Calculated properties

Na2LuO2 in P-3m1, no. 164 by r2SCAN+rVV10 -> formation energy -2.45 eV per atom
Na2Zn11Al6 in R-3m by PBEsol -> formation energy 0.01 eV per atom